Calculated properties

orthorhombic ordered WHf0.5Ti0.5O4 (Pmmm, orthorhombic) was studied in PBEsol (remark: doubtful: the cell and its end members may not have kept one structure), where its E_mix (ref. WTiO4 and WHfO4, both Pmmm) equals 2.984 meV/atom.